Computed values

* Ba6PtS5 (C2/m, no. 12), point defect Ba(i)^{0}, pure-element reservoirs, 36-atom supercell: HSE06 (remark: doubtful: it includes the strain energy of another functional's geometry) formation energy 3.35 eV
* La2MgPd2 (P4/mbm, no. 127), point defect He(i)^{0}, pure-element reservoirs, 30-atom supercell: r2SCAN formation energy 1.28 eV
* Nb2SnTi (P4_2/mmc, no. 131), point defect V(Ti)^{0}, pure-element reservoirs, 32-atom supercell: PET-MAD-S 1.6 (machine-learned potential) formation energy 2.50 eV
* TaSnPtS6, neutral S vacancy (next to 1 Pt and 2 Sn) in a sheet, 27-atom cell, from the pure elements: HSE06 (remark: doubtful: it includes the strain energy of another functional's geometry) formation energy 0.11 eV